Simulation summary

Q: What does LDA give for SnTeSe (space group P1, No. 1)?
A: The formation energy is -0.20 eV per atom.

Task: estimate the HSE12s result for Hf2Si (space group I4/mcm).
Answer: density of states within about 0.2 eV of the Fermi level 0.275 states/eV per atom

Q: What does LDA give for ordered PtSe1.5Te0.5 (space group P3m1, No. 156)?
A: The density of states within about 0.2 eV of the Fermi level is 0.317 states/eV per atom.

Q: What does PET-OMat-S (machine-learned potential) give for the nickel aluminum silicide NiAl4Si (space group P4/mmm, No. 123)?
A: The bulk modulus is 92 GPa.

Q: What does rev-vdW-DF2 give for the platinum tin selenide PtSnSe (space group Pca21, No. 29)?
A: The volume is 21.8 Å³ per atom.

Task: estimate the SG4 result for Cs2TiSe3 (space group Cmcm) (-2% biaxial strain in the (010) plane).
Answer: energy relative to the unstrained cell 3.934 meV/atom and mean in-plane stress, positive in tension -0.896 GPa

Q: What does PBEsol give for γ′-Co3Ti (remark: without LO-TO splitting)?
A: The highest zone-center phonon is 297 cm⁻¹.

Task: estimate the HSE06 result for GeSi5 (space group I-4m2, No. 119) (remark: doubtful: it includes the strain energy of another functional's geometry).
Answer: formation energy 0.01 eV per atom